Q: What does RPBE give for the (001) face of Mg3ZrCd4 (space group No. 123) (remark: on the Mg side of (001), next to Mg)?
A: The Ea(H2(g) dissociative adsorption, RPBE) is 1.163 eV, the ETS for H2 dissociation in RPBE is 1.16 eV and the final-state energy EFS for H2 dissociation (adjacent fragments, RPBE) is 0.00 eV.

Task: estimate the RPBE result for the (001) face of Mg4Ag5In (space group No. 123) (remark: on the In side of (001), nearest to In).
Answer: Ea(H2(g) dissociative adsorption, RPBE) 1.23 eV, ETS for H2 dissociation in RPBE 1.23 eV and final-state energy EFS for H2 dissociation (adjacent fragments, RPBE) 0.85 eV

Task: estimate the RPBE result for the (110) face of Sc5Rh4Si10 (space group No. 127) (remark: on (110), with the saddle 0.01 eV below the gas).
Answer: Ea(H2(g) dissociative adsorption, RPBE) 0.00 eV

Task: estimate the RPBE result for the (001) face of TaNbSe (space group No. 129) (remark: on (001), next to Nb and Se).
Answer: Ea(H2(g) dissociative adsorption, RPBE) 2.39 eV, ETS for H2 dissociation in RPBE 2.39 eV and final-state energy EFS for H2 dissociation (adjacent fragments, RPBE) 2.07 eV

Task: estimate the RPBE result for the (100) face of ordered ZnSn0.5Ge0.5As2 (space group No. 82) (remark: on (100), next to Ge and Zn).
Answer: Ea(H2(g) dissociative adsorption, RPBE) 0.369 eV and ETS for H2 dissociation in RPBE 0.37 eV

Q: What does RPBE give for the (010) surface of Ti5Sb3 (space group Pnma) (remark: on (010), next to Ti)?
A: The Ea(H2(g) dissociative adsorption, RPBE) is 0.04 eV, the ETS for H2 dissociation in RPBE is 0.04 eV and the final-state energy EFS for H2 dissociation (adjacent fragments, RPBE) is -0.44 eV.

Task: estimate the RPBE result for the (010) surface of Cu2CdGeTe3Se (space group Cm) (remark: on (010), next to Cu).
Answer: Ea(H2(g) dissociative adsorption, RPBE) 0.97 eV and ETS for H2 dissociation in RPBE 0.97 eV

Task: estimate the RPBE result for the (211) face of MgCuZn (space group No. 74) (remark: on (211), next to Cu).
Answer: Ea(H2(g) dissociative adsorption, RPBE) 0.64 eV and ETS for H2 dissociation in RPBE 0.64 eV

Task: estimate the RPBE result for the (20-1) face of Sc6CN2 (space group No. 12) (remark: on (20−1), nearest to Sc).
Answer: Ea(H2(g) dissociative adsorption, RPBE) 0.23 eV and ETS for H2 dissociation in RPBE 0.23 eV

Task: estimate the RPBE result for the (001) face of NbCuSi2 (space group No. 129) (remark: on the Cu side of (001), next to Cu).
Answer: Ea(H2(g) dissociative adsorption, RPBE) 0.645 eV, ETS for H2 dissociation in RPBE 0.64 eV and final-state energy EFS for H2 dissociation (adjacent fragments, RPBE) 0.07 eV

Task: estimate the RPBE result for the (110) face of In3PTe3 (space group No. 31) (remark: on (110), next to In and Te).
Answer: Ea(H2(g) dissociative adsorption, RPBE) 0.791 eV, ETS for H2 dissociation in RPBE 0.79 eV and final-state energy EFS for H2 dissociation (adjacent fragments, RPBE) 0.62 eV

Q: What does RPBE give for the (51-1) face of Pd8Au2Al (space group No. 12) (remark: on (51−1), nearest to Pd)?
A: The Ea(H2(g) dissociative adsorption, RPBE) is 0.04 eV.

Q: What does RPBE give for the (101) surface of CuZn2AlS4 (space group I-42m) (remark: on (101), next to S and Zn)?
A: The Ea(H2(g) dissociative adsorption, RPBE) is 0.59 eV and the ETS for H2 dissociation in RPBE is 0.59 eV.

Q: What does RPBE give for the (100) face of LaIr4B4 (space group No. 86) (remark: on (100), nearest to Ir)?
A: The Ea(H2(g) dissociative adsorption, RPBE) is 0.25 eV and the ETS for H2 dissociation in RPBE is 0.25 eV.

Q: What does RPBE give for the (103) face of NdNi2Ge2 (space group No. 139) (remark: on (103), next to Ni)?
A: The Ea(H2(g) dissociative adsorption, RPBE) is 0.41 eV and the ETS for H2 dissociation in RPBE is 0.41 eV.

Task: estimate the RPBE result for the (101) face of Ni4CuZn3 (space group No. 139) (remark: on the Ni2CuZn side of (101), nearest to Ni).
Answer: Ea(H2(g) dissociative adsorption, RPBE) 0.11 eV

Q: What does RPBE give for the (0001) face of Ca3Cu2Al7 (space group No. 166) (remark: on (0001), next to Al and Ca)?
A: The Ea(H2(g) dissociative adsorption, RPBE) is 0.70 eV, the ETS for H2 dissociation in RPBE is 0.70 eV and the final-state energy EFS for H2 dissociation (adjacent fragments, RPBE) is -0.17 eV.

Q: What does RPBE give for the (110) face of L21 GdAu2In (remark: on (110), nearest to Au)?
A: The Ea(H2(g) dissociative adsorption, RPBE) is 0.47 eV, the ETS for H2 dissociation in RPBE is 0.47 eV and the final-state energy EFS for H2 dissociation (adjacent fragments, RPBE) is 0.29 eV.

Task: estimate the RPBE result for the (10-11) surface of AlB2-type NbB2 (space group P6/mmm) (remark: on (10−11), next to B and Nb).
Answer: Ea(H2(g) dissociative adsorption, RPBE) 0.28 eV, activation barrier Ea for H2(ads) dissociation calculated with the RPBE functional 0.42 eV, ETS for H2 dissociation in RPBE 0.28 eV and final-state energy EFS for H2 dissociation (adjacent fragments, RPBE) 0.04 eV